the hafnium mercury boride Hf3Hg2B4 (P-6m2) was studied in r²SCAN+rVV10, from the optical spectrum, where its intraband plasma frequency equals 3.23 eV. B1 Br1 Se1 (Pnma) was studied in r²SCAN, where its calculated density equals 3.45 g/cm3 and its cohesive energy per atom equals 3.68 eV atom⁻¹. Within optB86b-vdW, Li2BiTa3S6 (C2/m) is found to have a mean atomic volume of 19 A^3/atom. Within GGA-PBEsol, K2TlInTe4 (I-42m) is found to have an electronic dielectric constant of 10.08, a wavenumber of the lowest optical phonon at the Γ point of 35 cm-1, a frequency of the highest optical mode at the Γ point (LO–TO splitting included) of 174 cm-1, a mean Born effective charge Z* of thallium of 3.20 e and a maximum principal refractive index n_max of 3.62. Na2Ba2UO2S4 (P-1) was studied in r²SCAN, where its electronic dielectric constant equals 4.77. Within r²SCAN, the barium calcium rhodium hydride BaCaRh2H6 (P4mm) is found to have an electron-phonon resistivity at 300 K of 3 μΩ·cm. the calcium platinum silicide CaPt4Si4 (I4/m) was studied in r²SCAN, where its calculated density equals 9.70 g/cm3, its energy relative to competing phases equals 23 meV/atom, its cohesive energy per atom equals 5.68 eV atom⁻¹ and its DOS at EF equals 0.19 per eV per atom. Within r²SCAN+rVV10, the palladium tin selenide PdSnSe (Pca2_1) is found to have a mean atomic volume of 21 A^3/atom.